When UPr₂Rb₂Se₆ (C2/m, monoclinic) is calculated with r2SCAN+rVV10, the Se 4p orbital occupancy per atom is 4.7 and the DOS-weighted average of E − E_VBM over occupied Se 4p states is -2.14 eV.

When AgLa (Pnma, orthorhombic) is calculated with r2SCAN, the La 5d orbital occupancy per atom is 2.3, the DOS-weighted average of E − EF over occupied La 5d states is -1.56 eV, the La 4f orbital occupancy per atom is 0.1, the DOS-weighted average of E − EF over occupied La 4f states is -1.70 eV, the Ag 4d orbital occupancy per atom is 9.7 and the DOS-weighted average of E − EF over occupied Ag 4d states is -5.29 eV.

When C33H24N4 (P1) is calculated with r2SCAN+rVV10, the C 2p orbital occupancy per atom is 2.8, the DOS-weighted average of E − E_VBM over occupied C 2p states is -4.97 eV, the H 1s orbital occupancy per atom is 0.7, the DOS-weighted average of E − E_VBM over occupied H 1s states is -5.97 eV, the N 2p orbital occupancy per atom is 3.5 and the DOS-weighted average of E − E_VBM over occupied N 2p states is -3.46 eV.

We ran r2SCAN on La2RhAu3Al4 (P-4m2) and found that its La 5d orbital occupancy per atom is 2.1, its DOS-weighted average of E − EF over occupied La 5d states is -2.41 eV, its La 4f orbital occupancy per atom is 0.2, its DOS-weighted average of E − EF over occupied La 4f states is -1.93 eV, its Rh 4d orbital occupancy per atom is 8.5 and its DOS-weighted average of E − EF over occupied Rh 4d states is -2.42 eV.

We ran r2SCAN+U on Nb₄Mn₆MgO₁₈ (P3, trigonal) and found that its Mn 3d orbital occupancy per atom is 5.1, its DOS-weighted average of E − E_VBM over occupied Mn 3d states is -3.07 eV, its Nb 4d orbital occupancy per atom is 2.6, its DOS-weighted average of E − E_VBM over occupied Nb 4d states is -5.11 eV, its O 2p orbital occupancy per atom is 5.0 and its DOS-weighted average of E − E_VBM over occupied O 2p states is -3.99 eV.

We ran r2SCAN on Bi₂CuSc (P4/nmm, tetragonal) and found that its Bi 6p orbital occupancy per atom is 3.6 and its DOS-weighted average of E − EF over occupied Bi 6p states is -3.35 eV.

We ran r2SCAN on Pd₂BiBa₃O₉ (C2/c, monoclinic) and found that its Ba 5p orbital occupancy per atom is 5.9, its DOS-weighted average of E − EF over occupied Ba 5p states is -11.47 eV, its Bi 6s orbital occupancy per atom is 1.2, its DOS-weighted average of E − EF over occupied Bi 6s states is -9.11 eV, its Bi 6p orbital occupancy per atom is 1.1 and its DOS-weighted average of E − EF over occupied Bi 6p states is -5.18 eV.

When C14H22N8O12 (P-1) is calculated with r2SCAN+rVV10, the C 2p orbital occupancy per atom is 2.8, the DOS-weighted average of E − E_VBM over occupied C 2p states is -5.54 eV, the H 1s orbital occupancy per atom is 0.6, the DOS-weighted average of E − E_VBM over occupied H 1s states is -6.40 eV, the O 2p orbital occupancy per atom is 4.5 and the DOS-weighted average of E − E_VBM over occupied O 2p states is -3.19 eV.

We ran r2SCAN on AgPt2Te3 (P-3m1) and found that its Ag 4d orbital occupancy per atom is 9.9, its DOS-weighted average of E − EF over occupied Ag 4d states is -3.72 eV, its Pt 5d orbital occupancy per atom is 9.0, its DOS-weighted average of E − EF over occupied Pt 5d states is -3.14 eV, its Te 5s orbital occupancy per atom is 1.9 and its DOS-weighted average of E − EF over occupied Te 5s states is -11.37 eV.

When ZnAu₂Ag₈ (C2/m, monoclinic) is calculated with r2SCAN, the Ag 4d orbital occupancy per atom is 9.9, the DOS-weighted average of E − EF over occupied Ag 4d states is -4.82 eV, the Au 5d orbital occupancy per atom is 9.8, the DOS-weighted average of E − EF over occupied Au 5d states is -4.32 eV, the Zn 3d orbital occupancy per atom is 10 and the DOS-weighted average of E − EF over occupied Zn 3d states is -7.68 eV.

When InCuRh₂ (Fm-3m, cubic) is calculated with r2SCAN, the Rh 4d orbital occupancy per atom is 8.5, the DOS-weighted average of E − EF over occupied Rh 4d states is -1.94 eV, the Cu 3d orbital occupancy per atom is 9.7, the DOS-weighted average of E − EF over occupied Cu 3d states is -2.17 eV, the In 5s orbital occupancy per atom is 1.1 and the DOS-weighted average of E − EF over occupied In 5s states is -6.17 eV.

We ran r2SCAN on Sc₂AsO₂ (I4/mmm, tetragonal) and found that its O 2p orbital occupancy per atom is 4.9 and its DOS-weighted average of E − EF over occupied O 2p states is -4.64 eV.